Calculated properties

compound & space group & system & theory & result \\
\hline
YBi3O4Se2 & Amm2 & - & HSE06 & theoretical band-gap energy 2.16 eV \\
Hf$_4$Fe & #87 & (100)-oriented surface, 11.5 Å film & PBEsol & magnetization M 0.00 Bohr magnetons per atom \\